Computed values

* Sc₂CrN₂O₂ (#187): PBEsol mass density 4.397 g/cc, mean nearest-neighbor separation 2.018 angstrom, length of lattice vector a 3.113 angstrom, length of lattice vector c 9.089 angstrom, average distance from the Cr site to its 3 nearest neighbors 1.797 angstrom
* Pt₂TlS₃ (#164), (0001)-plane biaxial strain: +1.5%, cell clamped out of plane: SevenNet-l3i5 (machine-learned potential) energy difference ΔE with respect to the unstrained lattice 3.445 meV per atom, avg. in-plane stress (+ = tension) 1.528 GPa